Calculated properties

[r²SCAN+rVV10] NbIr3(110) [Pm-3m] covered by ZrSi2(001) [Cmcm]: ideal work of separation = 4.60 J/m2, smallest cross-interface atomic separation = 2.29 Å, ΔΦ (ZrSi2 relative to NbIr3) = -0.08 eV
[r2SCAN] crystalline Cr3Ni on top of amorphous Al2O3, interfacial oxygen 7 nm⁻² (remark: a learned potential made the glass; this method failed its lab check): Φm,eff = 4.818 eV
[r²SCAN+rVV10] SrSnO3(010) [Pnma] covered by ZrIr3(100) [Pm-3m]: smallest cross-interface atomic separation = 2.08 Å, interface dipole barrier = 0.56 eV
[r²SCAN+rVV10] Pmc21 AlInN2(010) [wurtzite (10-10)] on P3121 Se(10-10): ideal work of separation = 0.99 J/m2, smallest cross-interface atomic separation = 1.81 Å, interface dipole barrier = -0.34 eV
[r²SCAN+rVV10 with HSE06 band edges] I4/mmm OsAl2(101) on P-3m1 MgAl2C2(0001): VBM of OsAl2 relative to MgAl2C2 = 0.61 eV, CBM of OsAl2 relative to MgAl2C2 = -0.89 eV
[r²SCAN+rVV10] NbRuSb(110) [F-43m] covered by C(0001) [P6_3/mmc]: smallest cross-interface atomic separation = 3.36 Å, interface dipole barrier = 0.13 eV
[r2SCAN] crystalline Ta3TiN4 on amorphous HfSiO4 with 4.5 O/nm² between them (remark: a learned potential made the glass): work function of the separated electrode = 5.600 eV
[r²SCAN+rVV10] Pt(111) bonded to α-silicon nitride-structured Si3N4(10−10): film–substrate separation = 1.94 Å
[r²SCAN+rVV10] Mg(0001) on W2C(101) (ζ-Fe2N structure): ideal work of separation = 2.73 J/m2, effective work of adhesion min(W_sep, 2γ_metal) = 1.33 J/m2, equilibrium contact angle = 0 degrees, film–substrate separation = 1.84 Å
[r²SCAN+rVV10] HfSiO4(100) [I4_1/amd] covered by ZrH2(101) [I4/mmm]: smallest cross-interface atomic separation = 2.10 Å, interface dipole barrier = -0.25 eV
[r²SCAN+rVV10] CuAu(101) on BAs(110) (zinc blende structure): film–substrate separation = 1.94 Å
[r²SCAN+rVV10 with HSE06 band edges] monolayer PtSe2 on Td-WTe2 (remark: this method failed a lab check: a barrier's change between two contacts, against spectra): electron Schottky barrier = 0.758 eV, hole Schottky barrier = 0.984 eV
[r²SCAN+rVV10 with HSE06 band edges] ZnO(10-10) [P6_3mc]/SiO2(10-10) [P3_221] interface: VBM of ZnO relative to SiO2 = 1.45 eV, CBM of ZnO relative to SiO2 = -3.89 eV
[a dielectric-dependent hybrid + spin-orbit coupling] Ba0.5Ca0.5ZrO3/SrZr0.75Hf0.25O3 on PrScO3(001) (remark: this method failed a lab check: barrier for electrons): CBM of SrZr0.75Hf0.25O3 relative to Ba0.5Ca0.5ZrO3 = 0.476 eV
[r²SCAN+rVV10] Pm-3m RbGeI3(110) on F-43m BAs(110): ideal work of separation = 0.45 J/m2, smallest cross-interface atomic separation = 2.35 Å, interface dipole barrier = -0.13 eV
[r²SCAN+rVV10 with HSE06 band edges] ZrS2(0001) [P-3m1]/CaF2(111) [Fm-3m] interface: VBM of ZrS2 relative to CaF2 = 2.52 eV, CBM of ZrS2 relative to CaF2 = -5.30 eV
[r²SCAN+rVV10] AlSb(110) [F-43m] covered by MgS(100) [Fm-3m]: ideal work of separation = 0.25 J/m2, smallest cross-interface atomic separation = 2.44 Å, interface dipole barrier = -0.65 eV
[r²SCAN with hybrid band edges] amorphous Si0.6Al0.4O1.54N0.17 on top of 4H-SiC (remark: a learned potential made the glass; this method failed a lab check: barrier for electrons): conduction-band offset ΔEc (Si0.6Al0.4O1.54N0.17 relative to 4H-SiC) = 2.102 eV
[r²SCAN+rVV10] AlGaAs2(112) [P-4m2] [zincblende (110)] covered by TiW(110) [Fd-3m] [bcc (110)] (remark: this method failed a lab check: work of separation): ideal work of separation = 2.66 J/m2
[r²SCAN+rVV10] W(111) [Im-3m] covered by BN(0001) [P6_3/mmc] (remark: an idealized interface; this method failed its lab check): inverse interface capacitance 1/Ci (ions frozen) = -6.3 m²/F, EOT adder in the frozen-ion approximation = -2.2 Å
[r²SCAN with HSE06 band edges] MgLa on AlN(0001) (remark: this method failed its lab check): electron Schottky barrier = 2.47 eV, hole Schottky barrier = 3.14 eV
[r²SCAN+rVV10 with HSE06 band edges] Ba(110) bonded to LaAlO3(10−10): electron Schottky barrier = 0.73 eV
[r²SCAN+rVV10] WS2(0001) [P6_3/mmc] covered by NbPd3(112) [I4/mmm]: smallest cross-interface atomic separation = 2.49 Å, interface dipole barrier = 0.28 eV
[r²SCAN+rVV10] R-3m AgScO2(01-12) on Pnma Ca2GeO4(101): ideal work of separation = 1.13 J/m2, smallest cross-interface atomic separation = 2.02 Å, interface dipole barrier = 1.07 eV
[r²SCAN+rVV10] GdScO3(110) [Pnma] covered by WS2(0001) [P6_3/mmc]: ideal work of separation = 0.38 J/m2, smallest cross-interface atomic separation = 3.04 Å, interface dipole barrier = 0.27 eV
[r²SCAN+rVV10] P-4m2 Si3Ge(112) [diamond structure (110)] on Pnnm RuSb2(110): ideal work of separation = 1.54 J/m2, smallest cross-interface atomic separation = 2.52 Å, interface dipole barrier = 0.53 eV
[r²SCAN+rVV10] F-43m GaP(111)B on F-43m AlP(111)A, fit 3: work of separation W_sep = 2.76 J/m2, min. cross-interface atomic distance = 2.36 Å, interface dipole potential step = 0.51 eV
[r²SCAN+rVV10 with HSE06 band edges] AgGaTe2(101) [I-42d]/AgAlTe2(101) [I-42d] interface, fit 2 (remark: not checked against measurements): VBM of AgGaTe2 relative to AgAlTe2 = 0.27 eV, CBM of AgGaTe2 relative to AgAlTe2 = -0.63 eV
[r²SCAN+rVV10 with HSE06 band edges] Cu2HgGeS4(001) [I-42m]/MgAl2O4(100) [Fd-3m] interface: VBM of Cu2HgGeS4 relative to MgAl2O4 = 3.11 eV, CBM of Cu2HgGeS4 relative to MgAl2O4 = -3.08 eV
[HSE06] InAs(100) [F-43m]/CuInTe2(001) [I-42d] interface, fit 2 (remark: not checked against measurements): VBM of InAs relative to CuInTe2 = -0.63 eV, CBM of InAs relative to CuInTe2 = -1.18 eV
[r²SCAN+rVV10] Bi2Se3(0001) [R-3m] covered by Ti2AlN(0001) [P6_3/mmc] (remark: this method failed a lab check: work of separation): ideal work of separation = 3.01 J/m2
[r²SCAN+rVV10 with HSE06 band edges] CuTe(001) [Pmmn]/Gd3GaO6(110) [Cmc2_1] contact (remark: this method failed a lab check: a barrier's change between two metals on one substrate; 4f levels left out): electron Schottky barrier = 3.62 eV, hole Schottky barrier = 1.70 eV